| compound | space group | case | theory | remark | result |
|---|---|---|---|---|---|
| polar orthorhombic (Pca21) HfO2 with Y on 6.25% of the cation sites and compensating vacancies on 1.56% of the O sites | - | clamped to the polar phase's (111) plane at +3% biaxial strain, in its own lowest orientation, one quasi-random Hf30Y2O63 cell | HSE06 on r²SCAN+rVV10 geometries | not checked against measurements | ΔE_HOMO relative to the polar Pca2_1 film, aligned at the anions 0.00 eV; E_CBM − E_CBM(polar Pca21 film), aligned at the anions 0.00 eV |
| Mo((CH₃)₃CN)2(N(CH₃)₂)2* → Mo(CH₃C(CH₂)(CH₃)N)((CH₃)₃CN)(N(CH₃)₂)2* + H* step on Mo(321) with a preadsorbed CH₃ layer of 5.4 nm⁻² | - | lateral cell area: 1.67 nm² | harmonic transition-state theory on optB88-vdW//rev-vdW-DF2 | the same calculation in rev-vdW-DF2 missed its lab check on clean surfaces' barriers; the layer rearranges into a higher form than its reference, and a lower one may exist; an adsorbed state may be short-lived; the search may have missed a lower arrangement of the layer; may be too fast, as any rise to the separated fragments isn't counted | log10 of the forward rate constant in s⁻¹ at 200 °C 7.7; log10 of the forward rate constant in s⁻¹ at 300 °C 8.6; log10 of the forward rate constant in s⁻¹ at 400 °C 9.3 |
| Y-doped polar orthorhombic Hf₀.₅Zr₀.₅O₂ (Pca2₁) with Y on 12.5% of cation sites and charge-compensating vacancies on 3.12% of O sites | - | on a (001) polar-phase template at 0% epitaxial strain, in its own energetically favored orientation, one Hf₁₄Zr₁₄Y₄O₆₂ quasirandom configuration | LDA | not checked against measurements | film energy relative to the polar orthorhombic phase (Pca2_1) film 0.0 meV per formula unit |
| ruthenium | P6₃/mmc | atomic Br_ads on the (0001) face, unreconstructed vicinal (011̄9) surface, close-packed A-type step (square microfacet), alternating A and B steps, average terrace width 10.5 Å, one Br per 8.1 Å of step length, Br at a step site bound to 2 step-edge and 2 step-foot Ru atoms | PBEsol | not checked against measurements; on a coarse k-mesh; may be a saddle | relative energy (lowest-energy step site set to zero) 0.20 eV |
| wurtzite gallium nitride | - | Be-Ca pair (Be_Ga–Ca_Ga), charge -1, spin 1/2, about C1 symmetry, nucleus: Ca with 4 N at 2.20 to 2.25 Å, part of the defect, 2.25 Å from the atom with the most spin | DD-PBE0 on HSE06 geometries | the isotropic part lacks core polarization | A_iso(⁴³Ca) -20.4 MHz; anisotropic ⁴³Ca hyperfine constant b (A∥ = a + 2b) -6.85 MHz |
| anatase TiO₂:Sc,Li (1 Sc replacing Ti, 1 interstitial Li, 16-formula-unit cell) | - | lowest-energy configuration found, zero stress, space group Pmm2, ideal anatase axes a ≤ b | PBEsol on r²SCAN+rVV10 geometries | not checked against measurements | mean O Born charge Z* parallel to a -3.21 e; average Z*bb(O) -3.18 e; mean Born effective charge Z*cc of O -2.80 e; mean Li Born charge Z* parallel to a 0.94 e; average Z*bb(Li) 0.90 e; mean Born effective charge Z*cc of Li 0.96 e |
| monoclinic ZrO2 | P21/c | Hf on Zr's site next to Si on Zr's site, charge -1, spin 1/2, about C1 symmetry, nucleus: O with 3 Zr at 2.08 to 2.18 Å, 2.69 Å from the atom with the most spin | PBEsol on HSE06 geometries | - | isotropic ¹⁷O HFCC -21.9 MHz; anisotropic ¹⁷O hyperfine coupling constant b (A∥ = a + 2b) -2.94 MHz; ¹⁷O quadrupole coupling constant 0.75 MHz; integrated spin magnetization in the atom's Voronoi volume 0.037 electrons |
| alpha-Al2O3 | R-3c | Te on O's site, net spin 1 μB at charge -1 and 0 μB at charge -2 | DD-r²SCAN | one charge is never the lowest (negative U); such values missed their lab check | reorganisation energy λ for q = -1, starting at the q = -2 equilibrium geometry 1.97 eV; Huang–Rhys factor in charge state -1, starting from the geometry of charge state -2 29; accepting-mode phonon energy ħΩ for charge state -1, along the -1/-2 configuration coordinate 62 meV; reorganisation energy λ for q = -2, starting at the q = -1 equilibrium geometry 1.77 eV; Huang–Rhys factor in charge state -2, starting from the geometry of charge state -1 25; accepting-mode phonon energy ħΩ for charge state -2, along the -1/-2 configuration coordinate 65 meV |